Simulation summary

| compound | system | functional | remark | result |
|---|---|---|---|---|
| Mo(PhEt)2 adsorbed on Mo(110) precovered with 4.6 NH per nm² | 1.75 nm² cell, PhEt: ethylbenzene | rev-vdW-DF2 | - | net Bader charge of the adsorbate -0.79 e; change in work function due to adsorption -0.32 eV; upper end of the adsorbate's harmonic vibrational spectrum 3084 cm-1 |
| MoO$_2$Cl$_2$ on chlorinated monoclinic HfO$_2$($\bar{1}$11) with 2.3 terminal and 6.9 bridging Cl per nm² | molecular adsorption, coverage 0.76 nm⁻² | r²SCAN+rVV10 | - | net Bader charge of the adsorbate -0.01 e; shift in the local vacuum level above the surface upon adsorption 0.08 eV |
| adsorbed CH$_3$C(CH)CH$_3$ on Ru(10$\bar{1}$5) | - | rev-vdW-DF2 | - | net Bader charge of the adsorbate -0.38 e; work function shift on adsorption at 1 adsorbate per 1.35 nm² -0.43 eV; upper end of the adsorbate's harmonic vibrational spectrum 3006 cm-1 |
| BuSH adsorbed on Si(100)-(2×1), with one H on each dimer atom | molecular adsorption, coverage 0.85 nm⁻² | r²SCAN+rVV10 | - | net Bader charge of the adsorbate 0.00 e; shift in the local vacuum level above the surface upon adsorption -0.31 eV |
| Ta(HN(CH3)2)(NH) adsorbed on N-terminated ε-TaN(10-11) | - | rev-vdW-DF2 | - | net Bader charge of the adsorbate -0.07 e; work function shift on adsorption at 1 adsorbate per 1.12 nm² -1.22 eV; upper end of the adsorbate's harmonic vibrational spectrum 3333 cm-1 |
| NH$_2$* on F-precovered Ir(111), 7.8 F nm⁻² | surface cell area 1.03 nm² | rev-vdW-DF2 | - | net Bader charge of the adsorbate -0.03 e; change in work function due to adsorption -0.38 eV; upper end of the adsorbate's harmonic vibrational spectrum 3218 cm-1 |
| CH3N(CH)CH3 adsorbed on Al/Rh-terminated RhAl(110) | - | rev-vdW-DF2 | - | net Bader charge of the adsorbate 0.11 e; work function shift on adsorption at 1 adsorbate per 1.01 nm² -1.49 eV; upper end of the adsorbate's harmonic vibrational spectrum 3058 cm-1 |
| H adatom on Rh(111) precovered with 6.0 CH$_3$C per nm² | surface cell area 1.01 nm² | rev-vdW-DF2 | - | net Bader charge of the adsorbate -0.17 e; change in work function due to adsorption 0.00 eV; upper end of the adsorbate's harmonic vibrational spectrum 1108 cm-1 |
| surface-bound CH$_3$CC on silicon-terminated TaSi$_2$(10$\bar{1}$2) | - | rev-vdW-DF2 | - | net Bader charge of the adsorbate -2.27 e; work function shift on adsorption at 1 adsorbate per 1.53 nm² -0.20 eV; upper end of the adsorbate's harmonic vibrational spectrum 3003 cm-1 |
| SiMe3(NHSiMe3) adsorbed on amorphous SiO2 with 2.1 OSiMe3 and 2.1 OH per nm² | molecular adsorption, coverage 0.69 nm⁻² | r²SCAN+rVV10 | one small patch, and a learned potential made the glass; the surface is metastable, as it has a lower form | net Bader charge of the adsorbate 0.01 e; shift in the local vacuum level above the surface upon adsorption 0.15 eV |
| SiCl adsorbate on Ni-terminated δ-Ni$_2$Si(100) (lattice axes b < a < c) | - | rev-vdW-DF2 | - | net Bader charge of the adsorbate 0.10 e; work function shift on adsorption at 1 adsorbate per 1.05 nm² 0.33 eV; upper end of the adsorbate's harmonic vibrational spectrum 537 cm-1 |
| CH3CHC adsorbed on Si-terminated ZrSi2(021) (axes c < a < b) | - | rev-vdW-DF2 | - | net Bader charge of the adsorbate -1.26 e; work function shift on adsorption at 1 adsorbate per 0.92 nm² -0.49 eV; upper end of the adsorbate's harmonic vibrational spectrum 3022 cm-1 |
| Al(dmap)Cl adsorbed on Al-terminated θ-CuAl2(001) | dmap: 1-dimethylamino-2-propoxide | rev-vdW-DF2 | - | net Bader charge of the adsorbate -0.62 e; work function shift on adsorption at 1 adsorbate per 1.46 nm² -0.94 eV; upper end of the adsorbate's harmonic vibrational spectrum 3057 cm-1 |
| fluorinated α-Al$_2$O$_3$(0001) (15.3 bridging F/nm²) with adsorbed HCl | molecular adsorption, coverage 0.73 nm⁻² | r²SCAN+rVV10 | - | net Bader charge of the adsorbate 0.01 e; shift in the local vacuum level above the surface upon adsorption 0.31 eV |
| adsorbed OH on Cu(111) | - | rev-vdW-DF2 | - | net Bader charge of the adsorbate -0.58 e; work function shift on adsorption at 1 adsorbate per 0.9 nm² -0.44 eV; upper end of the adsorbate's harmonic vibrational spectrum 3651 cm-1 |
| cyclo[C(CH$_2$CH$_3$)(SiI$_2$)CHCHCHCH] adsorbate on the Si-terminated IrSi(011) facet (axes b < a < c) | - | rev-vdW-DF2 | - | net Bader charge of the adsorbate -0.74 e; work function shift on adsorption at 1 adsorbate per 1.57 nm² -0.49 eV; upper end of the adsorbate's harmonic vibrational spectrum 3090 cm-1 |
| adsorbed CH$_3$N(CH)CHCH(O)N(CH$_3$)CH$_3$ on Co(0001) | - | rev-vdW-DF2 | - | net Bader charge of the adsorbate -1.05 e; work function shift on adsorption at 1 adsorbate per 0.85 nm² -1.54 eV; upper end of the adsorbate's harmonic vibrational spectrum 3046 cm-1 |
| TiF$_2$ on N/Ti-terminated TiN(100) | - | rev-vdW-DF2 | - | net Bader charge of the adsorbate -0.21 e; work function shift on adsorption at 1 adsorbate per 1.07 nm² 0.31 eV; upper end of the adsorbate's harmonic vibrational spectrum 584 cm-1 |
| H$_2$O$_2$ adsorbed on 4H-SiC(0001) with monolayer H termination of the top Si atoms | molecular adsorption, coverage 1.02 nm⁻² | r²SCAN+rVV10 | at best metastable, as a reacted form is lower in r2SCAN+rVV10 | net Bader charge of the adsorbate -0.02 e; shift in the local vacuum level above the surface upon adsorption 0.09 eV |
| Ti(CH3C(CH2)CH3)CpCl2 adsorbed on Al-terminated γ-TiAl(110) | - | rev-vdW-DF2 | - | net Bader charge of the adsorbate -0.91 e; work function shift on adsorption at 1 adsorbate per 1.83 nm² -0.08 eV; upper end of the adsorbate's harmonic vibrational spectrum 3176 cm-1 |
| SiH on Si-terminated RhSi(011) (MnP prototype, axes b < a < c) | - | rev-vdW-DF2 | - | net Bader charge of the adsorbate 0.41 e; work function shift on adsorption at 1 adsorbate per 1.58 nm² -0.10 eV; upper end of the adsorbate's harmonic vibrational spectrum 2069 cm-1 |
| CHCCCHCHC on Al/Ir-terminated IrAl(110) | - | rev-vdW-DF2 | - | net Bader charge of the adsorbate -1.95 e; work function shift on adsorption at 1 adsorbate per 1.02 nm² -0.92 eV; upper end of the adsorbate's harmonic vibrational spectrum 3079 cm-1 |
| CH$_3$O on Al/Ni-terminated NiAl(110) | - | rev-vdW-DF2 | - | net Bader charge of the adsorbate -0.87 e; work function shift on adsorption at 1 adsorbate per 0.94 nm² -0.63 eV; upper end of the adsorbate's harmonic vibrational spectrum 3027 cm-1 |
| PH$_3$ on unpassivated CoSi$_2$(111), Si-Co-Si trilayer-terminated | molecular adsorption, coverage 0.91 nm⁻² | r²SCAN+rVV10 | - | net Bader charge of the adsorbate 0.13 e; adsorbate-induced work function change -0.58 eV |